Formula, Symmetry, System, Method, Remark, ¹⁰⁵Pd axial hyperfine constant b (with A∥ = a + 2b) [MHz]
C, Fd-3m, "substitutional palladium atom, charge +1, spin 1/2, about C3v symmetry, nucleus: Pd with 12 C at 1.85 to 2.56 Å, part of the defect, 1.86 Å from the atom with the most spin", HSE, "transition-metal guests' couplings missed their lab check; the orbital term is left out, and may be large", -49.9
baddeleyite-type HfO2, -, "palladium substitutional on hafnium, charge +2, spin 1, about C1 symmetry, nucleus: Pd with 6 O at 1.94 to 2.10 Å, part of the defect, 2.0 Å from the atom with the most spin", DD-PBE0 on HSE06 geometries, "transition-metal guests' couplings missed their lab check; the orbital term is left out, and may be large", 2.17
rutile TiO2, P42/mnm, "Pd on Ti's site, charge -2, spin 1, about D2h symmetry, nucleus: Pd with 6 O at 2.10 to 2.16 Å, part of the defect and with the most spin", HSE, "transition-metal guests' couplings missed their lab check; the orbital term is left out, and may be large", 3.53